DFT results

| compound | symmetry | system | functional | density of states N(E) averaged over approximately EF ± 0.4 eV [states/eV per atom] |
|---|---|---|---|---|
| delta-Al₃Pd₂ | - | point defect W_{Al} (6-fold site), 3.7% W-doped | r2SCAN-L | 0.314 |
| intermetallic LaIrSn | P31m, no. 157 | point defect In_{Sn}, 1 in every 9 substituted | r2SCAN+SOC | 0.570 |